r2SCAN+SOC gives the Y-Zr-Al compound YZrAl in P4/nmm a formation energy of -0.3 eV per atom. rSCAN gives As4Se5 in P21/m (P = 6 GPa) a theoretical smallest direct gap of 1.142 eV.